Simulation summary

[PBEsol+DMFT] cubic LiNbIrAl [F-43m]: largest persistent d-electron local moment in the paramagnet = 0.031 μ_B, largest equal-time local magnetic moment of any d shell = 1.723 μ_B
[PBEsol+DMFT] trigonal MoW3Se7Te [P3m1]: largest persistent d-electron local moment in the paramagnet = 0.065 μ_B, largest equal-time local magnetic moment of any d shell = 1.765 μ_B
[PBEsol+DMFT] tetragonal CaRuO4 [I41/a] (remark: not the ground state): largest persistent d-electron local moment in the paramagnet = 1.278 μ_B, largest equal-time local magnetic moment of any d shell = 1.959 μ_B
[PBEsol+DMFT] rhombohedral PdAuSn [R3m]: largest persistent d-electron local moment in the paramagnet = 0.018 μ_B, largest equal-time local magnetic moment of any d shell = 0.668 μ_B, m*/m_band = 1.009
[PBEsol+DMFT] tetragonal CaRhCoP2 [I-4m2]: largest persistent d-electron local moment in the paramagnet = 0.460 μ_B, largest equal-time local magnetic moment of any d shell = 1.428 μ_B, m*/m_band = 1.609
[PBEsol+DMFT] tetragonal La2CrCo3P4 [P-4m2]: largest persistent d-electron local moment in the paramagnet = 2.708 μ_B, largest equal-time local magnetic moment of any d shell = 3.181 μ_B
[PBEsol+DMFT] trigonal Ni2Mn [P-3m1] (remark: not the ground state): largest persistent d-electron local moment in the paramagnet = 3.194 μ_B, largest equal-time local magnetic moment of any d shell = 3.433 μ_B
[PBEsol+DMFT] cubic Mn3Se4 [Fd-3m], using the Ni3Se4 cell parameters: largest persistent d-electron local moment in the paramagnet = 3.456 μ_B, largest equal-time local magnetic moment of any d shell = 3.649 μ_B
[PBEsol+DMFT] monoclinic CaCr2O5 [P21/m], using the SrCr2O5 cell parameters: largest persistent d-electron local moment in the paramagnet = 1.920 μ_B, largest equal-time local magnetic moment of any d shell = 2.301 μ_B
[PBEsol+DMFT] Mn2Cl2BrI [R3m], +1% uniaxial strain along [0001]: largest persistent d-electron local moment in the paramagnet = 4.880 μ_B, largest equal-time local magnetic moment of any d shell = 4.892 μ_B
[PBEsol+DMFT] orthorhombic MgZr3Ir2NiGa2 [Amm2]: largest persistent d-electron local moment in the paramagnet = 0.035 μ_B, largest equal-time local magnetic moment of any d shell = 0.962 μ_B, m*/m_band = 1.028
[PBEsol+DMFT] monoclinic Nb2InO6 [C2/m], under 8 GPa: largest persistent d-electron local moment in the paramagnet = 0.234 μ_B, largest equal-time local magnetic moment of any d shell = 1.406 μ_B, m*/m_band = 1.241
[PBEsol+DMFT] CrVZrN3 [P3m1], +1.5% biaxial strain in the (0001) plane, other dimensions held: largest persistent d-electron local moment in the paramagnet = 2.523 μ_B, largest equal-time local magnetic moment of any d shell = 2.828 μ_B
[PBEsol+DMFT] Co2Ni3Al3 [Amm2], at 7.5 GPa: largest persistent d-electron local moment in the paramagnet = 0.659 μ_B, largest equal-time local magnetic moment of any d shell = 1.483 μ_B, m*/m_band = 1.867
[PBEsol+DMFT] MoSi2-type Cr2Al, uniaxially strained by -2% along [100]: largest persistent d-electron local moment in the paramagnet = 0.260 μ_B, largest equal-time local magnetic moment of any d shell = 1.941 μ_B, m*/m_band = 1.321
[PBEsol+DMFT] cubic MoGa12 [Im-3]: largest persistent d-electron local moment in the paramagnet = 0.087 μ_B, largest equal-time local magnetic moment of any d shell = 1.748 μ_B, m*/m_band = 1.025